First-principles data

## FeNi9Ga2 (space group P4/mmm)
r²SCAN results
Ga 4p orbital occupancy per atom: 2.6
Ga 4p-band center vs. EF (occupied states): -4.38 eV

## Y4SbPS2 (space group P2/m, No. 10)
r²SCAN results
stiffness matrix element C44: 68.6 GPa
stiffness matrix element C55: 67.6 GPa
stiffness matrix element C66: 56.9 GPa
stiffness matrix element C15: -21.4 GPa
stiffness matrix element C25: 20.1 GPa
stiffness matrix element C35: 2.9 GPa

## RhSbO4 (space group I4_1md, No. 109)
r²SCAN results
⟨V_Bader⟩(Rh): 11.8 Å³
⟨V_Bader⟩(Sb): 9.1 Å³
⟨V_Bader⟩(O): 11.5 Å³

## GdTa3O9 (space group P-1)
r²SCAN results
effective hole mass 16° away from the [110] direction: 3.4 m₀
effective hole mass 5° away from the [10−1] direction: 6.0 m₀
hole effective mass at 31° from the normal to the bc plane: 8.7 m₀

## C14H6N4O7 (space group P2_1, No. 4)
r2SCAN+rVV10 results
splitting of the top two valence bands: 0.00 eV

## CaPt4Zn4 (space group P42/nmc)
r²SCAN results
400–700 nm absorption cross section per volume of a sphere in water in the small-particle limit: 20 μm²/μm³
700–1350 nm absorption cross section per volume of a sphere in water in the small-particle limit: 5.4 μm²/μm³

## K4ZnAs2 (space group R-3m, No. 166)
r2SCAN+rVV10 results
hull distance: 0.0 meV per atom
energy of cohesion: 2.21 eV per atom
volumetric mass density: 2.47 g/cc

## NiPtCuGa (space group F-43m)
r²SCAN results
spontaneous magnetization: 0.032 T
spin polarization ratio at the Fermi level: -11 %

## YCu6Si2 (space group P4/mmm, No. 123)
r²SCAN results
shear modulus G: 61.3 GPa
Young's modulus: 160 GPa
ν: 0.30
volumetric mass density: 7.04 g/cc
bulk modulus (K): 135 GPa
elastic anisotropy index Aᵁ: 1.2

## YPd4Sn3 (space group Pm, No. 6), 119Sn Mössbauer parameters
r²SCAN results
average Mössbauer isomer shift (IS) referenced to CaSnO3 or SnO2: 1.84 mm/s

## SrTa4O11 (space group P6322)
r²SCAN results
electron effective mass: 2.80 m₀

## Cs7Np3O6Cl12 (space group I-43d, No. 220)
r2SCAN+U results
site-resolved magnetic moment (Np): 1.07 Bohr magnetons
site-resolved magnetic moment (O): -0.06 Bohr magnetons

## NaBaAg2Te4 (space group I4mm, No. 107)
r2SCAN+rVV10 results
D(EF) with spin-orbit interaction: 0.15 per eV per atom

## YAu2Sb (space group R3m, No. 160)
r²SCAN results
imaginary dielectric function ε2 (interband only) at 0.5 eV: 16
imaginary dielectric function ε2 (interband only) at 0.75 eV: 24
imaginary dielectric function ε2 (interband only) at 1 eV: 25
imaginary dielectric function ε2 (interband only) at 1.25 eV: 30
imaginary dielectric function ε2 (interband only) at 1.5 eV: 29
imaginary dielectric function ε2 (interband only) at 2 eV: 23

## AgVF6 (space group R-3, No. 148)
r²SCAN results
volume: 13.9 A^3/atom

## La2Ru12Si7 (space group P-6)
r²SCAN results
bare conduction-electron plasma energy Ep: 2.03 eV
unscreened plasma energy (minimum over polarisation directions): 1.38 eV
lowest-energy plasmon: 20.77 eV
αs (opaque sample): 41 %
luminous transmittance of a 10 nm thick film: 20 %
bandwidth of hyperbolic dispersion: 0.00 eV